Computed values

At the DFT (PBEsol) level, a Hg₃S₂Se(11-20) slab (P3m1) (4.2 Å film) shows a calculated E_g of 1.17 eV.
At the DFT-LDA level, stannite CZTS shows a calculated E_g of 0.00 eV.